Simulation summary

- RuCl2(CO)3 adsorbed on Ru(0001) precovered with 7.9 CO per nm², 1.02 nm² cell: RPBE//rev-vdW-DF2 (remark: the same calculation in rev-vdW-DF2 missed its lab check on clean surfaces; an adsorbed state may be short-lived; it may split as it lands) E_ads − E_ads(clean surface), positive if weaker 4.00 eV